* orthorhombic Sr4TaSbN2O6 (Amm2, orthorhombic): r2SCAN calculated smallest direct gap 3.204 eV